Computed values

DFT (LDA) predicts that CuAu-ordered In0.5Ga0.5Sb has an energy of mixing from InSb and GaSb in the F-43m structure of 14.78 meV/atom.

DFT (PBEsol) predicts that ordered In0.25Ga0.75Sb (P-43m) has an energy of mixing from InSb and GaSb in the F-43m structure of 12.85 meV/atom.